[SevenNet-l3i5 (machine-learned potential)] NbRuPtAl (space group I-4m2) (remark: without LO-TO splitting): highest zone-center phonon frequency = 267 cm⁻¹
[PET-OMat-S (machine-learned potential)] Ta₄SiC₂As (space group P-6m2): formation energy = -0.55 eV per atom
[PBEsol+SOC] Pt₂CuAl₄ (space group P4/mmm) (remark: doubtful: it includes the strain energy of another functional's geometry): formation energy = -0.75 eV per atom
[r2SCAN] AlVO₄ (space group P2/c): static dielectric constant = 31.7
[PBEsol] In₂Al₂AsP₃ (space group P-4m2): elastic Debye temperature = 352.5 K
[PBEsol] MnAlGe (space group I4mm), on the lattice of MnAlSi: mean distance to the nearest neighbour = 2.456 Å, mean distance from the Ge site to its 14 nearest neighbours = 2.666 Å
[r2SCAN+D3(BJ)-ATM] NaBaSeF (space group P4/nmm): formation energy = -2.66 eV per atom
[PBEsol] KScTe₂ (space group P6₃/mmc), on the lattice of RbScTe2: calculated smallest direct gap = 1.225 eV
[BLYP] ordered Sc₀.₅In₀.₅N (space group C2/m): mean electron effective mass = 0.45 electron masses
[HSE06] Rb₂HfCl₂I₄ (space group C2/m), +0.5% uniaxial strain along [100]: calculated smallest direct gap = 3.416 eV
[PET-MAD-S 1.6 (machine-learned potential)] ordered SnS₀.₄Se₀.₆ (space group I4/mmm): formation energy = -0.41 eV per atom
[PBEsol] Eu2Fe4AsP3 (space group Amm2): transverse speed of sound in a polycrystal = 3.259 km/s, elastic Debye temperature = 436.7 K
[HISS] La₃YSc₄Sb₄ (space group I4mm), +3.6% shear strain between [001] and [100]: calculated band gap = 0.00 eV
[PBEsol] VPt (space group Pm-3m): density of states within about 0.2 eV of the Fermi level = 1.663 states/eV per atom, mean Fermi velocity = 3.203 10⁵ m/s, spin polarisation near the Fermi level = 48.35 %, largest spin moment on one atom = 1.592 μB, energy relative to the Pmma structure = 386.2 meV/atom
[GLLB-SC] Ba2SrAs2 (space group P-3m1): mean electron effective mass = 0.44 electron masses
[HSE06] Cs₃RbMg₄Bi₄ (space group I4mm): volume = 38.3 Å³ per atom
[HSE06] CsRbThPbS₄ (space group P2/m): volume = 31.2 Å³ per atom
[PBEsol] La2CoGaSb (space group P4/mmm): bulk modulus = 69 GPa
[GAM] SrN₂ (space group I4/mmm): resistivity times mean free path, ρλ (in the basal plane) = 16.13 10⁻¹⁶ Ω m², resistivity times mean free path, ρλ (along c) = 7.690 10⁻¹⁶ Ω m²
[r2SCAN] ordered Ga₀.₆₂₅In₀.₃₇₅Sb (space group P3m1) (remark: without LO-TO splitting): highest zone-center phonon frequency = 214 cm⁻¹
[PBEsol] Cd3IrAu2 (space group P4/mmm) (remark: doubtful: it relaxed to a cell whose proportions differ from the given one's by over 8%): elastic constant C33 = 151.3 GPa, elastic constant C44 = 51.61 GPa, Poisson's ratio (Hill average) = 0.398, longitudinal speed of sound in a polycrystal = 3.474 km/s, transverse speed of sound in a polycrystal = 1.429 km/s, elastic Debye temperature = 185.7 K
[AM05] Hf₂OSe (space group R3m): density of states within about 0.2 eV of the Fermi level = 0.429 states/eV per atom, mean Fermi velocity = 4.767 10⁵ m/s
[rVV10] Mo₃Te₅Se (space group R3): shear modulus (Hill average) = 21.78 GPa, Young's modulus (Hill average) = 55.32 GPa, elastic constant C11 = 117.5 GPa, elastic constant C12 = 28.98 GPa, elastic constant C13 = 22.54 GPa
[LDA] CdAl₄N₄Te (space group R3m): density of states within about 0.2 eV of the Fermi level = 0.148 states/eV per atom
[HSE06] CaCuAl (space group I4/mmm) (remark: doubtful: it includes the strain energy of another functional's geometry): energy relative to the P-62m structure = -26.49 meV/atom
[PBEsol] ordered AgCl₀.₇₅Br₀.₂₅ (space group I-42m), +1.5% uniaxial strain along [001], other dimensions held: calculated band gap = 1.01 eV
[PBEsol] MgCdGe₂P₃As (space group P1), +1.5% uniaxial strain along [010] (remark: without LO-TO splitting): highest zone-center phonon frequency = 372 cm⁻¹
[PBEsol] ScNb₂B₆ (space group P6/mmm): formation energy = -0.92 eV per atom
[PET-OMAD-S (machine-learned potential)] 2H-AlP: elastic Debye temperature = 502.4 K [measured: AlP (F-43m): Debye temperature 687 K (300 K)]
[PBEsol] SrGaAlS₄ (space group P4/nbm), on the lattice of SrGaAlSe4: lowest optical phonon at the zone centre (negative if imaginary) = 47.90 cm⁻¹, mean electronic relative permittivity = 4.815, long-wavelength refractive index (mean over directions) = 2.194, birefringence (extraordinary less ordinary index) = 0.221
[N12] CrNi₅ (space group Cmmm): density of states within about 0.4 eV of the Fermi level = 1.500 states/eV per atom, spin polarisation near the Fermi level = 21.90 %, largest spin moment on one atom = 1.336 μB
[PBEsol] Cs2LiGaCl6 (space group P-3m1): calculated smallest direct gap = 3.421 eV